Computed values

Task: estimate the r2SCAN+rVV10//rev-vdW-DF2 result for the reaction Al(CH₃)₂Cl* + RhCl(CO)₂* → Al(CH₃)₂Cl₂* + Rh(CO)₂* on the Al/Rh-terminated RhAl(110) surface (remark: this method puts whole depositions too far uphill).
Answer: energy change of the surface reaction, each species adsorbed on its own -0.25 eV